First-principles data

compound & symmetry & system & method & lowest optical phonon at the zone centre (negative if imaginary) [cm⁻¹] \\
\hline
LiGaAsCl & I2₁2₁2₁ & -1% equibiaxial strain in (010) & PET-MAD-S 1.6+D3(BJ) (machine-learned potential) & 84.79 \\